Calculated properties

According to HSE06@PBE, a freestanding sheet of ordered In0.25Ga0.75Se (space group P2_1/m) (thickness of 3 layers) (remark: doubtful) has a conduction band minimum below the vacuum level of 3.90 eV.
At the SCAN level, the (11-20) facet of alumina (space group R3m) (7.5 Å thin film) shows a conduction band minimum below the vacuum level of 3.07 eV. In experiments on Al2O3 (phase not stated), the electron affinity is 1.92 eV.
According to PBEsol, the (100) surface of Sr4CuCoN4 (space group C2/m) (18.6 Å film) has a conduction band minimum below the vacuum level of 1.92 eV.
At the WC level, the (11-20) facet of ordered In0.5Al0.5Sb (space group P3m1) (6.7 Å thin film) shows a conduction band minimum below the vacuum level of 4.45 eV.
According to vdW-DF-cx, the (110) facet of boron nitride (space group F-43m) (5.1 Å thin film) has a conduction band minimum below the vacuum level of 4.04 eV. As measured, BN (cubic, F-43m) has an electron affinity of -0.3 eV.
According to WC, the (001) facet of B1 scandium nitride (6.8 Å thin film) has a conduction band minimum below the vacuum level of 3.42 eV.
At the PBE+D3(BJ) level, a freestanding sheet of BiSbTe3 (space group P2_1/m) (thickness of 2 layers) shows a conduction band minimum below the vacuum level of 4.32 eV.
According to r2SCAN+rVV10, the (010) facet of WPSb (space group Cmc2_1) (6.0 Å thin film) has a conduction band minimum below the vacuum level of 4.78 eV.
At the r2SCAN level, a slab model of the (0001) surface of lithium bismuthide (approximately 8 Å thick, with Na on the outermost Li sites) shows a conduction band minimum below the vacuum level of 1.51 eV.
At the PBE0@PBE level, the (001) facet of rock-salt silver chloride (21.8 Å thin film) shows a conduction band minimum below the vacuum level of 3.68 eV. In the lab, AgCl (Fm-3m) shows an electron affinity of 3 eV.
According to PBE, the (110) facet of rutile zinc fluoride (space group P4_2/mnm) (6.8 Å thin film) has a conduction band minimum below the vacuum level of 5.12 eV.
According to r2SCAN+SOC, a freestanding sheet of ordered In0.5Ga0.5Se (space group R3m) (thickness of 2 layers) (remark: doubtful) has a conduction band minimum below the vacuum level of 4.17 eV.